Calculated properties

Task: estimate the PBE result for a neutral oxygen-site vacancy (next to 2 Si and 1 Sn) in SnSiO₄ (P4̄2₁m, tetragonal) (24-atom simulation cell, with respect to the elemental phases).
Answer: defect formation energy 3.83 eV

Task: estimate the PBEsol result for a neutral carbon-site vacancy in TaNbCN (Pmm2, orthorhombic) (32-atom simulation cell, with respect to the elemental phases).
Answer: defect formation energy 1.67 eV

Q: What does rSCAN give for a neutral oxygen-site vacancy (next to 2 Sb) in NbSbO₅ (Cc, monoclinic) (28-atom simulation cell, with respect to the elemental phases) (remark: doubtful: it includes the strain energy of another functional's geometry)?
A: The defect formation energy is 2.68 eV.

Task: estimate the SevenNet-0 (machine-learned potential) result for a neutral oxygen-site vacancy (6-fold site) in LaYAl₂O₆ (R32, rhombohedral) (40-atom simulation cell, with respect to the elemental phases).
Answer: defect formation energy 7.45 eV

Task: estimate the PBEsol result for a neutral copper-on-magnesium antisite in MgCu₂ Laves phase (Mg-rich environment, 24 atoms per supercell) (remark: doubtful: it includes the strain energy of another functional's geometry).
Answer: defect formation energy 1.28 eV

Q: What does PBE+D3(BJ) give for a neutral nitrogen-site vacancy (site 2 of 4) in α-germanium nitride (N-rich environment, 28 atoms per supercell) (remark: doubtful: it includes the strain energy of another functional's geometry)?
A: The defect formation energy is 2.75 eV.

Q: What does PBE give for a neutral scandium-site vacancy (site 3 of 3) in Sc₆InN₇ (C2/m, monoclinic) (42-atom simulation cell, with respect to the elemental phases) (remark: doubtful: it includes the strain energy of another functional's geometry)?
A: The defect formation energy is 9.16 eV.

Q: What does PBE give for a neutral nitrogen interstitial in ScAlN₂ (P4/mmm, tetragonal) (32-atom simulation cell, with respect to the elemental phases) (remark: doubtful: it includes the strain energy of another functional's geometry)?
A: The defect formation energy is 1.94 eV.

Q: What does PBE give for a neutral nitrogen-site vacancy (site 6 of 6) in Sn₂Ge₃SiN₈ (Cm, monoclinic) (28-atom simulation cell, with respect to the elemental phases) (remark: doubtful: it includes the strain energy of another functional's geometry)?
A: The defect formation energy is 1.54 eV.

Q: What does MACE-MPA-0 (machine-learned potential) give for a neutral Al vacancy (site 3 of 3) in YGa2Al3N6 (Cm) (36-atom cell, from the pure elements)?
A: The defect formation energy is 6.74 eV.

Task: estimate the r2SCAN result for a neutral Na vacancy in O3-NaCrO2 (R-3m) (28-atom cell, from the pure elements) (remark: not the ground state; doubtful).
Answer: defect formation energy 2.57 eV

Task: estimate the LDA result for a neutral antimony-site vacancy (site 1 of 5) in In₃Al₃AsSb₅ (Pmm2, orthorhombic) (24-atom simulation cell, with respect to the elemental phases) (remark: doubtful: it includes the strain energy of another functional's geometry).
Answer: defect formation energy 2.85 eV

Task: estimate the PBEsol result for a neutral Ge-on-Ta antisite (10-fold site) in Ta3Ge2Si4 (C2) (27-atom cell, from the pure elements) (remark: doubtful: it includes the strain energy of another functional's geometry).
Answer: defect formation energy 3.94 eV

Task: estimate the PET-OMAD-S (machine-learned potential) result for the neutral carbon interstitial in rubidium hexabromoantimonate(IV) (Fm3̄m, cubic) (36-atom simulation cell, with respect to the elemental phases).
Answer: defect formation energy 3.41 eV

Task: estimate the r2SCAN result for the neutral boron interstitial in Zr₅Al₂C₃ (C2/m, monoclinic) (30-atom simulation cell, with respect to the elemental phases) (remark: doubtful: it includes the strain energy of another functional's geometry).
Answer: defect formation energy -0.21 eV

Q: What does PET-OMat-S (machine-learned potential) give for a neutral tellurium-site vacancy (site 3 of 4) in tungsten ditelluride (Pmn2₁, orthorhombic) (Te-rich environment, 24 atoms per supercell) (remark: doubtful: it includes the strain energy of another functional's geometry)?
A: The defect formation energy is 2.08 eV.

Task: estimate the PBEsol result for a neutral O vacancy (site 4 of 6) in HfZrNb2O8 (Pmm2) (24-atom cell, from the pure elements).
Answer: defect formation energy 4.54 eV

Task: estimate the PBEsol result for the neutral hydrogen interstitial in body-centered tetragonal zinc oxide (Zn-rich environment, 32 atoms per supercell) (remark: doubtful: it includes the strain energy of another functional's geometry).
Answer: defect formation energy 0.47 eV

Q: What does r²SCAN+rVV10 give for a neutral phosphorus-site vacancy in molybdenum phosphide (P3m1, trigonal) (P-rich environment, 36 atoms per supercell)?
A: The defect formation energy is 3.36 eV.

Q: What does LDA give for a neutral C vacancy in Ti3CN2 (P-3m1) (24-atom cell, from the pure elements) (remark: doubtful: it includes the strain energy of another functional's geometry)?
A: The defect formation energy is 1.17 eV.

Task: estimate the SevenNet-0 (machine-learned potential) result for a neutral Na-on-Ca antisite in Na3CaLuSe4 (P-43m) (36-atom cell, from the pure elements).
Answer: defect formation energy 1.04 eV

Task: estimate the PBEsol result for the neutral boron interstitial in Ba₃N (P3̄1m, trigonal) (Ba-rich environment, 24 atoms per supercell).
Answer: defect formation energy 0.76 eV

Q: What does r2SCAN give for a neutral tin-site vacancy in HfSn₃S₈ (R3̄m, rhombohedral) (24-atom simulation cell, with respect to the elemental phases)?
A: The defect formation energy is 2.78 eV.

Q: What does MACE-MPA-0 (machine-learned potential) give for a neutral Sb-on-Al antisite (next to 1 As and 3 Sb) in Al8P3As2Sb3 (P3m1) (48-atom cell, from the pure elements)?
A: The defect formation energy is 1.32 eV.